First-principles data

Q: What does hybrid DFT (HSE06) give for Ag on Mg's site in MgO (Fm-3m) (charge +2, spin 1/2, about D4h symmetry, nucleus: Ag with 6 O at 2.02 to 2.17 Å, part of the defect and with the most spin)?
A: The Voronoi spin population of the atom is 0.312 electrons, the integrated s spin density inside the atomic PAW sphere is -0.004 electrons, the p-orbital spin population in the atom's PAW sphere is -0.007 electrons, the d contribution to the site's PAW-sphere spin magnetisation is 0.336 electrons and the f component of the site's PAW-sphere spin magnetisation is -0.001 electrons.

Q: What does DFT (r2SCAN) give for Si-site As impurity at the Lomer edge dislocation with C core in SiC (F$\bar{4}$3m, #216) (Burgers vector 1/2⟨110⟩, line along ⟨110⟩, glide plane (001), core structure: 5/7 ring, one defect per 12.3 Å of line) (remark: this method missed its lab check in Si; the crystal between the cell's cores is strongly sheared)?
A: The defect–dislocation interaction energy, attraction counted as positive, Fermi energy 0.34 eV above the valence band edge is 0.09 eV and the defect–dislocation interaction energy, attraction counted as positive, Fermi energy 1.66 eV above the valence band edge is 0.09 eV.

Q: What does harmonic transition-state theory on optB88-vdW//rev-vdW-DF2 give for N$_{2}$H$_{4}$* → NH$_{2}$NH* + H* on Mo(321) precovered with 3.0 (CH$_{3}$)$_{3}$CN/nm² (periodic surface cell of 1.67 square nanometres) (remark: the same calculation in rev-vdW-DF2 missed its lab check on clean surfaces' barriers; the layer has a lower arrangement that the search missed; the search may have missed a lower arrangement of the layer)?
A: The lg(k$_{fwd}$/s⁻¹) at 200 °C is 8.9, the lg(k$_{fwd}$/s⁻¹) at 300 °C is 9.7 and the lg(k$_{fwd}$/s⁻¹) at 400 °C is 10.3.

Task: estimate the rev-vdW-DF2 result for the band of the antisymmetric Hf-N stretch of NH2 bonded to Hf (2 modes per cell) at the reacting site after the step N-HfCl(NH2)2* + NH3 → N-Hf(NH2)3* + HCl (earlier: HfCl4 binds at N-H and loses Cl as HCl, then NH3 replaces the grafted group's Cl with NH2, releasing HCl (twice)) on β-Si$_{3}$N$_{4}$(0001) with NH$_{2}$ and NH coverages of 6.0 and 6.0 nm⁻² (slab model with a cell area of 1.5 nm²) (remark: not checked against measurements; the product may have lower forms; less sure, as it couples to atoms that were held).
Answer: I$_{IR}$ per cell (E ⊥ surface) 0.6 km/mol

Task: estimate the rev-vdW-DF2 result for the band of the bend of OH bonded to two Zn (mixed with the bend of OH bonded to Ga; the higher in wavenumber of 2 such; one mode per cell) at the reacting site before the step O-H* + O-SiH3* → (O)2SiH2* + H2 (earlier: SiH3(NiPr2) binds at O-H and loses NiPr2 as HNiPr2) on amorphous InGaZnO4 with 6.9 OH per nm² (1.2 nm² cell) (remark: such values missed their lab check in r2SCAN+rVV10; one small patch, and a learned potential made the glass).
Answer: harmonic frequency 893 cm^-1

Q: What does LDA on r2SCAN+rVV10 geometries give for a ferroelectric o-phase (Pca21) HfO$_{2}$ (001) layer between two grounded W (110) contacts (8 cation planes thick, bcc W strained to fit the film, abrupt single-domain model, polarization counted from cubic fluorite, with 1 O removed for each outermost cation at its top interface) (remark: not checked against measurements; such voltages were far off in lab checks, mostly with the wrong sign)?
A: The built-in potential at zero displacement field (top minus bottom electron barrier) is -0.71 V.

Task: estimate the rev-vdW-DF2 result for Ir(CH$_{2}$CHCH$_{2}$)$_{3}$* → Ir(CH$_{2}$CHCH$_{2}$)$_{2}$(CH$_{2}$CHCH)* + H* on Ir(111) precovered with 3.1 CH$_{2}$CHCH$_{2}$/nm² (periodic surface cell of 1.61 square nanometres) (remark: this method missed its lab check on clean surfaces' barriers; the barrier may be far too high, as the path may not begin at the reactant's lowest pose; any barrier to entering the layer is left out).
Answer: E$_{TS}$ − E(gas-phase reactant) -0.36 eV

Task: estimate the rev-vdW-DF2//r2SCAN+rVV10 result for the reaction O-H* + Si2Cl6 → O-Si(SiCl3)Cl2* + HCl (first ligand exchange; SiCl3 = trichlorosilyl) on hydroxylated TiO$_{2}$ (anatase) (001), 4.7 terminal OH/nm^2 (1.28 nm² simulation cell) (remark: r2SCAN+rVV10 missed its lab check on barriers; other bonds change too; the path ends above the lowest product, and the step's own rise may be far lower; the saddle may be that of another motion).
Answer: overall activation energy, largest rise from any state to a later one, with desorption included 0.46 eV

Task: estimate the LAK on r2SCAN geometries result for a Ga atom (bonded to 4 O at 1.77 to 1.89 Å) in amorphous indium gallium oxide with an atomic In:Ga ratio of 1:2 (sample 5, generated by quenching, no defect introduced) (remark: such values missed their lab check; a learned potential made the glass; the sign means little, as η is near 1).
Answer: quadrupole interaction constant C_Q of the ⁷¹Ga nucleus -22.0 MHz

Task: estimate the B2GP-PLYP-D3(BJ)//ωB97X-D3(BJ) result for the gas-phase ion-pair formation e⁻ + SiMe3(hfac) → SiMe2(hfac)⁺ + CH3⁻ + e⁻ (hfac: hexafluoroacetylacetonato) (remark: not checked against measurements).
Answer: thermodynamic threshold (T = 0 K) 8.57 eV

Q: What does optB88-vdW on rev-vdW-DF2 geometries give for an ordered monolayer of the carboxylic acid C7HF5O2 (R-COOH → RCOO* + ½ H2, R = pentafluorophenyl) on clean (100) facet of TiN (areal density 3.74 nm⁻², 2-molecule supercell) (remark: not checked against measurements; noisy by about 0.05 eV)?
A: The Φ$_{bare}$ is 3.20 eV.

Q: What does rev-vdW-DF2 give for the reaction Cu(hfac)2* → Cu(hfac)* + hfac* on Al-terminated θ-CuAl2(001) precovered with 1.6 CH3CH(CH2)CH3 per nm² (1.83 nm² cell, hfac: hexafluoroacetylacetonate) (remark: the layer has a lower arrangement that the search missed; the saddle has no imaginary mode on a rigid slab; the surface itself rearranges)?
A: The TS Cu···O distance (bond cleavage) is 2.74 angstrom, the net Bader charge of the adsorbate at the transition state is -5.32 e and the ZPE(TS) − ZPE(reactant state) is -0.01 eV.

Task: estimate the PBEsol on rescaled r2SCAN geometries result for F trapped at a vacancy of N in V2N (P-31m) (the lowest of the inequivalent N sites, F next to 6 V) (remark: not checked against measurements).
Answer: interstitial F–vacancy binding energy without zero-point correction (positive = attractive) 1.39 eV and vacancy trap binding energy for the fluorine interstitial (attraction positive, r2SCAN ZPVE included) 1.38 eV

Q: What does r2SCAN+rVV10 on rescaled rev-vdW-DF2 geometries give for a layer of atomic F on the Si-terminated tetragonal MoSi2(112) surface (F coverage of 9.7 atoms/nm²) (remark: the same calculation in rev-vdW-DF2 missed its lab check on pure metals)?
A: The integral adsorption energy per F atom relative to gaseous HF − ½ H$_{2}$, negative if exothermic is -1.37 eV.

Q: What does DFT (PBEsol) give for the band of the Si-O stretch of OH bonded to Si (the lower in wavenumber of 2 such; 3 modes per cell) at the reacting site before the step O-H* + HfCl4 → O-HfCl3* + HCl on α-quartz SiO$_{2}$(10$\bar{1}$0) with 7.6 vicinal silanols per nm² (slab model with a cell area of 1.3 nm²)?
A: The average bond length for the stretching mode is 1.645 angstrom.

Q: What does DFT (PBEsol) give for the band of the symmetric S-H stretch of hydrogen-bonded SH2 bonded to Zn (one mode per cell) at the reacting site after the step S-H* + MoO2Cl2 → S-MoO2Cl* + HCl on (110) face of zinc-blende ZnS covered with one H$_{2}$S per outermost zinc atom, with one in three molecules dissociated into SH and H (slab model with a cell area of 1.2 nm²) (remark: the product may have lower forms)?
A: The harmonic frequency is 2177 cm^-1.